DFT results

Cl-exchanged Si(100)-(2×1):H (one H per dimer atom) with 5.1 H per nm² converted to Cl, removal of one surface atom as SiCl4(g), cell area 1.18 nm²; HSE06//r2SCAN+rVV10 (remark: not checked against measurements; an upper bound); removal energy (at the easiest site found, with any ligands taken from the surface) 5.53 eV
monoclinic HfO2 (P21/c), Zr on Hf's site next to interstitial O, charge +2, C1 symmetry, atom: the defect's O, with 2 O and 2 Hf as neighbours; DFT-r2SCAN; on-site force constant (stiffest axis, with all other atoms held) 23.3 eV/Å²; on-site force constant (middle axis, with all other atoms held) 14.0 eV/Å²; on-site force constant (softest axis, with all other atoms held) 7.10 eV/Å²
amorphous 4:1:1 indium-gallium-zinc oxide, In atom (neighbours O at 2.06, 2.09, 2.11, 2.13 and 2.21 Å; nearest metal Ga at 3.13 Å; 2.48 Å from the defect) at an O vacancy (charge +2; the missing O was bonded to 3 In and 1 Ga; nearest metals Ga at 2.1 Å, In at 2.5 Å, In at 2.5 Å, In at 2.6 Å and Zn at 2.8 Å); DFT-r2SCAN (remark: such values missed their lab check, which had only other elements; a learned potential made the glass); quadrupole coupling C_Q of ¹¹⁵In 142 MHz; field-gradient asymmetry η 0.44
amorphous InGaZnO4 of low density (5.53 g/cm³), O atom (neighbours Zn at 1.98 Å (which has 4 O), Zn at 2.04 Å (3 O), In at 2.13 Å (4 O), In at 2.28 Å (5 O); 3.39 Å from the defect) at an O vacancy (charge +1; the missing O was bonded to 1 Ga and 2 Zn; nearest metals Ga at 1.6 Å, Zn at 1.9 Å, Ga at 3.0 Å, Zn at 3.2 Å and Ga at 3.7 Å); LAK on r2SCAN geometries (remark: a learned potential made the glass; this form is never the stable one in HSE06); net s spin on the atom (in its PAW sphere) 0.006 electrons; net p spin on the atom (in its PAW sphere) 0.053 electrons
amorphous 2:2:1 indium-gallium-zinc oxide, O atom (bonded to 1 In and 2 Ga at 1.82 to 2.11 Å), defect-free, melt-quenched sample 2; HSE06 on r2SCAN geometries (remark: such values missed their lab check; a learned potential made the glass); quadrupole coupling C_Q of ¹⁷O 4.92 MHz
NF₃ on beta-Si₃N₄ (0001) having 6.0 OH/nm² plus 6.0 NH/nm², not dissociated, surface concentration 0.67E14 cm-2; rev-vdW-DF2//r2SCAN+rVV10 (remark: not checked against measurements; the surface is metastable, as it has a lower form); adsorption energy (negative if bound) -0.18 eV
bare W(110), HfI4 adsorbed on a full inhibitor layer of acetic acid (bound by AcOH → C2H3O2* + ½ H2; 7.4 per nm²), less one molecule per cell,, 1.48 nm² cell; rev-vdW-DF2//r2SCAN+rVV10 (remark: not checked against measurements); molecular adsorption energy (negative if bound) -0.47 eV
monoclinic zirconia (P2₁/c, #14), Ru replacing Zr (Ru_Zr), total spin moment of 1 μB in the -3 charge state and 0 μB in the -4 charge state, with a metastable structure in the -3 charge state; DFT-r2SCAN (remark: one charge is never the lowest (negative U); a lower electronic state was found; such energies were too low in their lab check); vertical photoionization energy (electron release from charge -4) 1.89 eV
the reaction Ta(CH3)2Cl* → Ta(CH3)2* + Cl* on Al-terminated Al3Ta(110); rev-vdW-DF2 (remark: this method puts whole depositions too far uphill); reaction energy (each species adsorbed separately) 0.26 eV
hcp titanium, substitutional Be impurity (Be_Ti); RPBE (remark: the same calculation in PBEsol missed its lab check); lowest principal value of the elastic dipole (positive if it expands the crystal) -5.9 eV; middle principal value of the elastic dipole (positive if it expands the crystal) -5.6 eV; highest principal value of the elastic dipole (positive if it expands the crystal) -5.6 eV
clean molybdenum (110) surface, MoO2Cl2 adsorbed on a full inhibitor layer of pyrrole (bound by pyrrole → C4H4N* + ½ H2; 4.6 per nm²), less one molecule per cell,, 1.54 nm² surface unit cell, gas-phase pressure of 10 Pa; transition-state theory on rev-vdW-DF2//r2SCAN+rVV10 (remark: not checked against measurements; the inhibitors move aside, over an unknown barrier; with estimated vibrations); log10 of the equilibrium fractional coverage by the intact molecule, ignoring reactions (400 °C) 0.0
tetragonal polymorph of HfO₂ (P42/nmc) with 50% of its cations replaced by Zr so that one cation plane normal to the polar phase's a axis is filled before the adjacent one is started, Hf₁₆Zr₁₆O₆₄ supercell, zero stress; HSE06 on r2SCAN+rVV10 geometries; calculated band gap (counting any defect levels) 5.89 eV
cobalt at the coincidence-lattice interface between Ru(0001) and the N-terminated (0001̄) face of wurtzite-structure AlN, solute replacing the most open Ru atom, one per 0.76 nm², 4:3 surface-cell coincidence, 30° rotation, strain on AlN 0.5% and 0.5%; DFT-r2SCAN (remark: not checked against measurements; an idealized interface, with no sites tried inside the AlN); segregation energy from a substitutional site in bulk Ru (negative if bound) -0.41 eV
C/TiSi(210) (atomic adlayer, Si-terminated substrate, b < c < a), A = 0.97 nm²; rev-vdW-DF2 (remark: not checked against measurements); mean formation energy per adsorbate (1.0 per nm², against CH4(g) and H2(g)) 1.93 eV
orthorhombic Pbca (antipolar) ZrO₂ doped with Ge at a 3.12% cation-site fraction and made O-deficient by uncompensated vacancies on 1.56% of O sites, 0 GPa, Zr₃₁GeO₆₃ quasirandom supercell, single configuration; r2SCAN+rVV10 (remark: not checked against measurements); shortest edge of the pseudocubic cell 5.027 Å; middle edge of the pseudocubic cell 5.098 Å; longest edge of the pseudocubic cell 5.268 Å
amorphous 1:2:1 indium-gallium-zinc oxide, Ga atom (bonded to 4 O; 3.88 Å from the defect) at interstitial H (charge +1; as a hydroxyl; nearest metals Ga at 2.5 Å, Ga at 2.5 Å, In at 2.6 Å, Ga at 2.9 Å and Ga at 3.3 Å); LAK on r2SCAN geometries (remark: such values missed their lab check; a learned potential made the glass); quadrupole coupling C_Q of ⁷¹Ga -14.5 MHz
amorphous 1:1:2 indium-gallium-zinc oxide, O atom (bonded to 2 In and 1 Zn at 1.90 to 2.15 Å), defect-free, melt-quenched sample 3; HSE06 on r2SCAN geometries (remark: such values missed their lab check; a learned potential made the glass); quadrupole coupling C_Q of ¹⁷O 4.98 MHz
short-circuited Ru(0001)/Hf₀.₅Zr₀.₅O₂(111)/Ru(0001) capacitor with a polar Pca2_1 film, 6 cation planes thick, ordered alloy, hcp Ru strained to fit the film, abrupt single-domain model, polarization counted from cubic fluorite, with 1/2 O removed and 1/2 F added for each outermost cation at its top interface; LDA on r2SCAN+rVV10 geometries (remark: not checked against measurements; such voltages were far off in lab checks, mostly with the wrong sign); built-in voltage (top electron barrier minus bottom, at zero displacement field) -0.15 V
aluminum (Fm3̄m, #225), Mn-N pair (Mn on Al's site and interstitial N), pair at 1.93 Å in a cell of 108 lattice sites, no bridging host atoms, 3 Al in the first shell of N; RPBE on rescaled r2SCAN geometries (remark: not checked against measurements; takes r2SCAN's k-mesh correction, which is too large for this functional); binding energy (positive if they attract) -0.366 eV
gaseous AlMeF2; PBE0-D3(BJ); dipole moment 2.30 D; HOMO energy -9.34 eV; calculated HOMO-LUMO gap 8.42 eV; zero-point energy 106.7 kJ/mol; standard entropy at 298 K 307 J/(mol K); harmonic wavenumber of the strongest infrared band 913 cm-1
amorphous SiO₂ surface with OH at an areal density of 4.1 nm⁻², surface Si atom (bonded to 3 O, and to C of the adsorbate; 1.4 Å below the adsorbate-free surface's top heavy atom) beside reacted CF2 (inserted into a surface Si-O bond), coverage = 0.69/nm2; r2SCAN on r2SCAN+rVV10 geometries (remark: one small patch, and a learned potential made the glass; the surface is metastable, as it has a lower form; other products may be lower); Bader charge of Si (ground state) 3.11 e; Bader charge of Si (with the core hole, counting its charge) 2.98 e
interstitial H in amorphous Ga-Zn oxide (Ga:Zn = 5:1), 174-atom sample no. 3; HSE06 + transition-state theory with r2SCAN prefactors (remark: a learned potential made the glass; the activation energy is too high, to judge by measurements); log10 of the defect's diffusivity in cm²/s (at 100 °C, Fermi level at the conduction band minimum, with trapping at charge -1) -19.9; log10 of the defect's diffusivity in cm²/s (at 200 °C, Fermi level at the conduction band minimum, with trapping at charge -1) -15.8; log10 of the defect's diffusivity in cm²/s (at 300 °C, Fermi level at the conduction band minimum, with trapping at charge -1) -13.2; log10 of the defect's diffusivity in cm²/s (at 400 °C, Fermi level at the conduction band minimum, with trapping at charge -1) -11.4
O vacancy in amorphous In–Ga–Zn–O with a cation ratio In:Ga:Zn of 10:1:1, structure 3, 177 atoms per cell; HSE06 (relaxed in HSE06) (remark: a learned potential made the glass; not checked against measurements; the RPA puts such levels lower in energy; corrected for the glass's own relaxation); transition level below conduction band (+2/0, between each charge's most stable site) -0.69 eV
B-doped wurtzite AlN with B on 25% of cation sites, filling adjacent (0001) planes one after another, stress-free Al₃₆B₁₂N₄₈ supercell, coherent polarization reversal via the layered hexagonal structure; DFT-PBEsol; spontaneous polarization (half the charge switched along c) 146.9 μC/cm²